formula; space group; system; theory; remark; substitution energy [eV]
BaNCOI; Pnma, no. 62; substitutional arsenic impurity at the carbon site, substituted fraction x = 1/8; vdW-DF2; doubtful: it includes the strain energy of another functional's geometry; 3.3